DFT results

According to PBE0-D3(BJ), the gas-phase reaction Mg(nPr)Cl → MgCl + nPr has a length of the Mg-C bond to the dissociating ligand before dissociation of 2.086 Å, a total bond order to the leaving ligand (Wiberg-Mayer analysis) of 0.57, a relaxed stretching force constant of the bond being broken of 156 N/m, a sum of Bader atomic charges over the leaving ligand in the reactant of -0.72 e and a non-ZPE-corrected dissociation energy to fragments in their unrelaxed geometries of 273 kJ/mol.